[r2SCAN] am-InGaZnO4, O atom (bonded to 3 In and 1 Zn; 3.79 Å from the defect) at interstitial H (charge -1; as H on metal; nearest metals Ga at 1.6 Å, Zn at 1.8 Å, Ga at 2.9 Å, In at 3.0 Å and Ga at 3.2 Å) (remark: such values missed their lab check; a learned potential made the glass; usually not the lowest form at this charge): C_Q(¹⁷O) = -3.39 MHz, EFG asymmetry parameter η = 0.56